Task: estimate the HSE06 result for a pair made of a silicon substitutional on aluminum and a boron substitutional on aluminum in AlN (charge 0, spin 1/2, about C1 symmetry, nucleus: Al with 4 N at 1.88 to 1.95 Å, 3.21 Å from the atom with the most spin) (remark: the isotropic part lacks core polarization).
Answer: isotropic ²⁷Al hyperfine coupling a 88.2 MHz and axial ²⁷Al hyperfine coupling b (A∥ = a + 2b) 3.15 MHz

Task: estimate the r²SCAN on HSE06 geometries result for Mn on Al's site in α-Al2O3 (R-3c) (charge +1, spin 3/2, about C3 symmetry, nucleus: Al with 6 O at 1.84 to 1.99 Å, 2.82 Å from the atom with the most spin, mean of 3 alike) (remark: the isotropic part lacks core polarization).
Answer: isotropic ²⁷Al hyperfine coupling a 4.51 MHz and axial ²⁷Al hyperfine coupling b (A∥ = a + 2b) 1.03 MHz